Computed values

alpha-Al2O3 [R-3c], C on Al's site, charge 0, spin 1/2, about C3 symmetry, nucleus: C with 3 O at 1.40 Å, part of the defect and with the most spin by HSE → ¹³C isotropic hyperfine parameter a_iso 546 MHz, dipolar ¹³C hyperfine coupling constant T (A∥ = a_iso + 2T) 82.0 MHz, net unpaired spin inside the atomic Voronoi polyhedron 0.714 electrons, PAW-sphere s spin population of the atom 0.084 electrons, integrated p spin density inside the atomic PAW sphere 0.412 electrons
4H-SiC [P63mc], N on C's site next to a vacancy of Si, 4H polytype, charge 0, spin 3/2, on the hexagonal site of C and the quasi-cubic site of Si, about Cs symmetry, nucleus: C with 4 Si at 1.87 to 1.90 Å, 2.9 Å from the atom with the most spin, mean of 2 alike by PBEsol on HSE06 geometries (remark: a state with opposed spins is lower; not HSE06's ground state) → ¹³C isotropic hyperfine parameter a_iso 5.18 MHz, dipolar ¹³C hyperfine coupling constant T (A∥ = a_iso + 2T) 2.09 MHz, net unpaired spin inside the atomic Voronoi polyhedron 0.059 electrons